Calculated properties

## Ca$_2$MgO$_3$ (P$\bar{3}$m1, trigonal)
PBE0 results
computed minimum direct band gap: 6.73 eV
ρ: 3.45 g/cm³
energy above the convex hull of competing phases: 82 meV per atom

## KPrMo$_2$O$_8$ (C2/c, monoclinic)
HSE06 results
remark: 4f levels left out
computed minimum direct band gap: 5.01 eV
computed band gap with SOC: 4.89 eV

## Tl$_2$BaTe$_2$ (R$\bar{3}$m, rhombohedral)
HSE06 results
computed minimum direct band gap: 2.15 eV
computed band gap with SOC: 1.56 eV

## Cu$_2$ZnGeTe$_3$S (Cm, monoclinic), Li$_{\mathrm{i}}$ center
a hydrogen-like model (on r2SCAN+rVV10's band mass) results
remark: a hydrogen-like estimate
donor ionization energy: 0.02 eV
trap depth of the deepest defect level, relative to the nearest band edge: 0.02 eV

## K$_2$Cd$_3$GeP$_4$ (P$\bar{3}$m1, trigonal), (01$\bar{1}$1)-oriented surface
r2SCAN results
surface energy γ: 0.38 J m-2

## Pt$_5$Be$_3$ (P4/mmm, tetragonal), (1 0 3)-oriented surface
r2SCAN results
surface energy γ: 1.96 J m-2

## FeCoB (Fmmm, orthorhombic), (1 1 1)-oriented surface
r2SCAN results
surface energy γ: 2.70 J m-2

## ScS (scandium monosulfide) (P6$_3$/mmc, hexagonal), (10$\bar{1}$0)-oriented surface
r2SCAN results
surface energy γ: 0.97 J m-2

## Nb3Se2 (I4/mmm)
vdW-DF-cx results
net magnetization: 0.00 μB/atom

## cubic Laves phase YIr$_2$, (1 0 0)-oriented surface
r2SCAN results
surface energy γ: 2.16 J m-2

## inverse trirutile Cr$_2$WO$_6$ (P4$_2$/mnm, tetragonal), (0 0 1)-oriented surface, on: cation
r2SCAN+U results
energy of adsorption of CO at a metal or metalloid ion site: -0.79 eV
energy of adsorption of H$_2$O at a metal or metalloid ion site: -1.45 eV
E$_{ads}$(CO) − E$_{ads}$(H$_2$O) on a metal or metalloid ion: 0.66 eV

## ZnIn2As2Se (Imm2), (011) surface
r2SCAN results
surface energy γ: 0.65 J m-2

## ZrSnO$_3$ (R$\bar{3}$, rhombohedral), S$_{\mathrm{i}}$ center
r2SCAN+rVV10, against HSE06's band edges results
acceptor level above the VBM: 1.08 eV
trap depth of the deepest defect level, relative to the nearest band edge: 1.08 eV

## Gd2Ru2O7 (Fd-3m), (211) surface
r2SCAN results
surface energy γ: 1.66 J m-2

## Hf2Co2Zn (P4/mbm), (100) surface
r2SCAN results
surface energy γ: 1.91 J m-2

## SrAgAsO4 (P21)
HSE06 results
computed minimum direct band gap: 3.67 eV
ρ: 5.32 g/cm³

## Hg$_8$Cd$_7$RhO$_{16}$ (C2/m, monoclinic)
HSE06 results
computed band-gap energy: 0.00 eV

## Sr$_5$La$_5$CuNi$_4$O$_{20}$ (P1, triclinic)
r2SCAN, quasi-harmonic to first order results
mean linear thermal expansion coefficient at 300 K from r2SCAN: 11.6 10⁻⁶/K
r2SCAN average linear TEC in the range 300–1000 K: 12.9 10⁻⁶/K
r2SCAN-calculated mean Grüneisen constant at 300 K: 1.88
(∂P/∂T)_V at 300 K (r2SCAN): 5.07 MPa/K

## Tl$_2$ZnSiTe$_4$ (I$\bar{4}$2m, tetragonal), (1 1 0)-oriented surface
r2SCAN+rVV10 results
remark: may be polar
surface energy γ: 0.57 J m-2

## HfTiSb (I4/mmm, tetragonal), (0 0 1)-oriented surface
r2SCAN results
remark: on (001), with the saddle 0.08 eV below the gas
r2SCAN activation energy for H$_2$O dissociation from the gas phase: 0.00 eV

## LiTi3Te6 (P-3m1)
r2SCAN+rVV10 results
remark: the magnetic order is undecided
maximum on-site magnetic moment: 0.51 Bohr magnetons
magnetisation μ$_{0M}$: 0.04 T
magnitude of the spin polarisation P at the Fermi energy: 63 %
min(E$_{non}$-FM) − E$_{FM}$: 0.0 meV per magnetic atom

## Sc$_2$MgGa$_2$ (P4/mbm, tetragonal)
r2SCAN results
modulus of rigidity (G): 50 GPa
elastic modulus: 123 GPa

## H$_{10}$B$_2$N$_2$ (hydrazine bisborane) (Pc, monoclinic)
HSE06 results
computed minimum direct band gap: 7.54 eV

## 2H delafossite silver aluminum oxide, (21$\bar{3}$0)-oriented surface
r2SCAN+U+rVV10 results
surface energy γ: 1.54 J m-2